Calculations on rhombohedral ordered Sn₀.₈Ge₀.₂S₂ [R-3m] with r²SCAN+rVV10 yield a formation energy from the elements of -0.36 eV atom⁻¹.

Calculations on monoclinic La₃Ru₂In₃ [C2/m] with DFT (r2SCAN) yield a density of 7.75 g cm⁻³, an energy relative to competing phases of -36 meV per atom, an E_coh of 4.49 eV atom⁻¹ and a total density of states (TDOS) at E_F of 0.48 per eV per atom.

Calculations on the (0 1 0) face of monoclinic KTlBiF₆ [Pc] with DFT (r2SCAN) yield a surface formation energy of 0.37 J m⁻².

With r²SCAN+DMFT at 600 K with U = 7.2 eV and a fixed double counting, we obtain for monoclinic NiPd₃Au₇ [Cm] (u: 7.2, double counting: fixed, bands: r2scan, kelvin: 600) a proportion of states on the magnetic ions at the poorer edge of the DMFT band gap, defined as 0 if the gap is absent or set by a broad band of 0.00 %.

Calculations on orthorhombic Sb₃S₄ [Pnma] with r²SCAN+rVV10 yield a magnetization M of 0.00 μB per atom.

With r²SCAN+rVV10, we obtain for BeGa2SiP4 [I-4] a formation energy from the elements of -0.48 eV atom⁻¹.

Calculations on monoclinic Cu₂ZnAs₂ [C2] with r²SCAN+rVV10 yield a magnetization M of 0.00 μB per atom.

Calculations on triclinic BaVSe₄ [P1] with DFT (r2SCAN) yield a maximum magnetic moment on an individual atom of 1.36 μ_B and a magnetization of 0.00 T.

Calculations on cubic antiperovskite Ba₃SnO with r²SCAN+rVV10 yield a shear modulus of 29 GPa and an elastic modulus of 71 GPa.

With DFT (r2SCAN), we obtain for monoclinic ZrSi₂N₄ [P2₁] a formation energy from the elements of -1.34 eV atom⁻¹.

With r²SCAN+rVV10, we obtain for tetragonal LaOsP [P4/nmm] a formation energy from the elements of -0.90 eV atom⁻¹.

With diffusion Monte Carlo on cohesion (with LDA's fixed nodes), we obtain for CsK2As [Fm-3m] a DMC cohesive energy of 1.84 eV atom⁻¹.

Calculations on monoclinic Ag₃F₈ [P2₁/c] with r²SCAN+rVV10 yield a formation energy from the elements of -1.26 eV atom⁻¹.

Calculations on tetragonal Sr₂Nb₂O₅ [I4/mmm] with DFT (r2SCAN) yield a density of 5.69 g cm⁻³, an energy relative to competing phases of 45 meV per atom, an E_coh of 6.28 eV atom⁻¹ and a total density of states (TDOS) at E_F of 0.24 per eV per atom.

With DFT (r2SCAN), we obtain for monoclinic LuZrO₃F [P2₁] a formation energy from the elements of -3.91 eV atom⁻¹.

Calculations on monoclinic Cs₂NbVS₅ [Cm] with DFT (r2SCAN) (remark: the magnetic order is undecided) yield a maximum magnetic moment on an individual atom of 1.37 μ_B, a magnetization of 0.08 T, a magnitude of the spin polarization at the Fermi level of 100 % and an E(lowest non-FM order) − E(FM) of 1 meV per magnetic atom.